Crystal  Symmetry  Case  Theory  Result
K1 Li1 O1  P4/nmm, No. 129  -  DFT-HSE06  frequency of the lowest Γ-point optical mode (negative values denote imaginary frequencies) 122.8 1/cm
ordered Ga0.4Al0.2In0.4As  R3m, No. 160  lattice parameters set to Ga2AlIn2Sb5 values  DFT-r2SCAN  frequency of the lowest Γ-point optical mode (negative values denote imaginary frequencies) 38.01 1/cm
Ag1 Mg1 Na1 S4 Sn1  I-4, No. 82  -  DFT-PBEsol  frequency of the lowest Γ-point optical mode (negative values denote imaginary frequencies) 50.96 1/cm
Pb2HfTiO6  Imm2  at 8 GPa  SevenNet-l3i5+D3(BJ) (machine-learned potential)  frequency of the lowest Γ-point optical mode (negative values denote imaginary frequencies) 38.86 1/cm
Ca6 S5 Se1  P-62m, No. 189  -  PET-OMat-S+D3(BJ) (machine-learned potential)  frequency of the lowest Γ-point optical mode (negative values denote imaginary frequencies) 123.9 1/cm
Hg4ZnS2Te3  R3m  -  Stillinger-Weber (force field)  frequency of the lowest Γ-point optical mode (negative values denote imaginary frequencies) 24.50 1/cm
BaAgSeF  P4/nmm  +3% uniaxial strain along [100]  DFT (LDA)  frequency of the lowest Γ-point optical mode (negative values denote imaginary frequencies) 46.98 1/cm
Ca2 Li1 O1 P1  P4/mmm, No. 123  -  PBEsol+D3  frequency of the lowest Γ-point optical mode (negative values denote imaginary frequencies) 120.7 1/cm
Ca1 In2 Mg2 N4  Cm, No. 8  -  PET-MAD-S 1.6 (machine-learned potential)  frequency of the lowest Γ-point optical mode (negative values denote imaginary frequencies) 75.75 1/cm
AgIn3Sb2Te2  P-4m2  -  PET-OMAD-S+D3(BJ) (machine-learned potential)  frequency of the lowest Γ-point optical mode (negative values denote imaginary frequencies) 34.82 1/cm
As1 Mg1 Tl1  P4/nmm, No. 129  -  DFT-PBEsol  frequency of the lowest Γ-point optical mode (negative values denote imaginary frequencies) 44.56 1/cm
pseudobrookite-type MgTi2O5  -  -  rigid-ion Morse (force field)  frequency of the lowest Γ-point optical mode (negative values denote imaginary frequencies) 103.0 1/cm
Ca1 Cd1 O1 S1  P63mc, No. 186  -  SG4  frequency of the lowest Γ-point optical mode (negative values denote imaginary frequencies) 48.19 1/cm; mean high-frequency relative permittivity 5.169; long-wavelength refractive index n∞ averaged over polarisation directions 2.273; optical anisotropy Δn (ne − no) -0.072
Nb8 Tl1  Fmmm, No. 69  lattice parameters set to Nb8Al values  DFT-PBEsol  frequency of the lowest Γ-point optical mode (negative values denote imaginary frequencies) 74.71 1/cm
S6 Sn1 Ti1 Zr1  P3m1, No. 156  under uniaxial strain of +2% in the [11-20] direction  r2SCAN+D3(BJ)  frequency of the lowest Γ-point optical mode (negative values denote imaginary frequencies) 23.38 1/cm
ordered In0.75Al0.25P0.5Sb0.5  P3m1, No. 156  lattice parameters set to Ga3AlP2Sb2 values  MACE-MPA-0 (machine-learned potential)  frequency of the lowest Γ-point optical mode (negative values denote imaginary frequencies) 12.39 1/cm